[phonons alone in PBEsol, with the spins held in order, at 300 K] Cr3Te5 [Pm-3m]: resistivity due to electron-phonon scattering at 300 K = 14.73 uOhm cm, phonon-limited electron MFP at 300 K = 13.4 nm
[r2SCAN] La2AlI3(001) slab [P21/c]: E_surf = 0.03 J m-2
[r2SCAN] Pt12Ga3Sb(112) slab [P4/mmm]: E_surf = 1.58 J m-2
[r2SCAN+U] Cu5ZnO8 [I-4m2]: net magnetization = 0.00 Bohr magnetons per atom
[r2SCAN] IrGaSi [Aea2]: E_form = -0.58 eV atom⁻¹
[HSE06] Cs2NiSe16 [P4212]: theoretical smallest direct band-gap energy E_g,dir = 2.06 eV
[r2SCAN] LuRuSi3 [Cmmm]: average volume per atom = 17.3 Å³/atom
[r2SCAN] NaPb4LaSe6 [I41/amd]: average volume per atom = 29.2 Å³/atom
[r2SCAN] MnCo2Ni [Fm-3m]: net magnetization = 1.91 Bohr magnetons per atom
[scattering in proportion to the density of states in r2SCAN with spin-orbit coupling] AuSbTe [C2/c], temperature: 600: undoped Seebeck coefficient at 600 K (scattering rate proportional to the DOS) = -199 μV K⁻¹
[r2SCAN+rVV10] Mg3Sb2 (magnesium antimonide) [P213]: density = 3.60 g cm⁻³, energy relative to competing phases = 64 meV per atom [lab value: Mg3Sb2 (hexagonal, P-3m1): density = 3.99 g/cm³ (298 K)]
[r2SCAN] SrCo2Al9(10-11) slab [P6/mmm], nonmagnetic calculation: E_surf = 1.49 J m-2
[r2SCAN] FeCo3Be4 [Im-3m]: largest site-resolved magnetic moment = 2.42 μB, magnetization = 0.64 T, magnitude of the spin polarisation of the Fermi-level density of states = 74 %, FM stabilisation energy against the most favourable competing order = 7 meV per magnetic atom
[r2SCAN+U] alpha-copper pyrovanadate: theoretical smallest direct band-gap energy E_g,dir = 2.14 eV
[r2SCAN] Ge3Ir2Te3 [R-3]: density = 8.95 g cm⁻³, energy relative to competing phases = -44 meV per atom, cohesive energy = 4.49 eV atom⁻¹
[r2SCAN] NiCu5Be2 [P4/mmm] (remark: the magnetic order is undecided): net magnetization = 0.03 Bohr magnetons per atom
[Boltzmann equation in r2SCAN+U] delafossite CuAlO2 [R-3m], temperature: 300: orientation-averaged phonon thermal conductivity at T = 300 K from r²SCAN+U Boltzmann transport calculations = 61.60 W/m·K, lattice thermal conductivity κ_l along the lowest-conductivity direction, calculated with r²SCAN+U at 300 K = 56.1 W/m·K, lattice thermal conductivity anisotropy κ_max/κ_min at 300 K (r2SCAN+U, BTE) = 1.30, r2SCAN+U BTE mode-averaged phonon linewidth normalized by frequency at 300 K = 1.83 %, κ_C/(κ_P + κ_C) at T = 300 K (r2SCAN+U phonon BTE) = 0.27 % [lab value: thermal conductivity = 3.5 W/(m K) (delafossite, 298 K, bulk material)]
[r2SCAN+U] Ni2(PO4)F [P21/c]: E_form = -2.05 eV atom⁻¹
[r2SCAN] Ca2Ni15Sb2 [R-3m]: largest site-resolved magnetic moment = 0.65 μB, magnetization = 0.33 T, magnitude of the spin polarisation of the Fermi-level density of states = 57 %, FM stabilisation energy against the most favourable competing order = 30 meV per magnetic atom
[r2SCAN] LiPd2Ag2 [P63/mmc]: average volume per atom = 15.4 Å³/atom
[r2SCAN] ScAlO3 [Pbca]: theoretical band gap = 5.08 eV
[r2SCAN+rVV10] Cs5RbIn2Bi2As2(001) slab [C2/m] (remark: may be polar): E_surf = 0.31 J m-2
[r2SCAN] LaOSe [Cmce]: bulk elastic modulus = 88 GPa
[G0W0 from r2SCAN, with spin-orbit coupling where it matters, averaged at 300 K, over all directions] chrysoberyl (beryllium aluminate), start: r²SCAN, carriers: holes: average hole effective mass (G0W0) = 1.60 m_e